Computed values

We ran GGA-PBE on LiCa4GaAs4 (Cm) and found that its avg. NN distance (Ca) is 2.903 Å.